{"formula": "MgCdSn2O6", "sg": "R3", "case": "(0001) plane strained biaxially by +2%", "xc": "DFT-r2SCAN", "computed band gap [eV]": 1.93}
{"formula": "B3N2P", "sg": "Cm", "case": "uniaxial strain ∥ [010]: +1.2%", "xc": "GFN1-xTB (tight binding)", "hole effective mass (harmonic mean over directions) [mₑ]": 0.600, "energy difference ΔE with respect to the unstrained lattice [meV atom⁻¹]": 1.923, "longitudinal stress in uniaxial tension (+) or compression (−) [GPa]": 6.466}